## c-elemental silicon, S–N complex (S_Si–N_i), charge 0, spin 1/2, about Cs symmetry, nucleus: Si with 4 Si at 2.35 to 2.36 Å, 3.87 Å from the atom with the most spin
PBEsol on HSE06 geometries results
remark: the cell is far too small for this state; the isotropic part lacks core polarization
isotropic ²⁹Si hyperfine coupling a: -18.8 MHz
axial ²⁹Si hyperfine coupling b (A∥ = a + 2b): -0.57 MHz

## monoclinic hafnium dioxide [P21/c], Si–Sn complex (SiHf–SnHf), charge -1, spin 1/2, about C1 symmetry, nucleus: Si with 4 O at 1.65 to 1.72 Å, part of the defect, 3.92 Å from the atom with the most spin
DD-PBE0 on HSE06 geometries results
remark: this charge is never the stable one; the isotropic part lacks core polarization
isotropic ²⁹Si hyperfine coupling a: -22.0 MHz
axial ²⁹Si hyperfine coupling b (A∥ = a + 2b): -0.98 MHz

## beta-trisilicon tetranitride, C–Si complex (CN–SiN), charge +1, spin 1/2, on the N site with 3 Si at a mean 1.73 Å and the N site with 3 Si at a mean 1.73 Å, about C1 symmetry, nucleus: Si with 3 N at 1.69 to 1.70 Å and 1 Si at 2.32 Å, 2.32 Å from the atom with the most spin
r²SCAN on HSE06 geometries results
remark: this charge is never the stable one; the isotropic part lacks core polarization
isotropic ²⁹Si hyperfine coupling a: -103 MHz
axial ²⁹Si hyperfine coupling b (A∥ = a + 2b): -20.8 MHz

## sinoite (disilicon dinitride oxide), C–C complex (CN–CN), charge 0, spin 1, about C1 symmetry, nucleus: Si with 1 O at 1.63 Å, 2 N at 1.72 to 1.73 Å and 1 C at 1.80 Å, 3.55 Å from the atom with the most spin
HSE06 results
remark: the isotropic part lacks core polarization
isotropic ²⁹Si hyperfine coupling a: 19.3 MHz
axial ²⁹Si hyperfine coupling b (A∥ = a + 2b): -0.72 MHz